First-principles data

| Formula | Space group | System | Functional | Substitution energy [eV] |
|---|---|---|---|---|
| monoclinic Ti₂CoCu₃Al₂ | Pm | Zn-on-Al substitution (5-fold site), 1 in 8 | HSE06 hybrid DFT | 0.68 |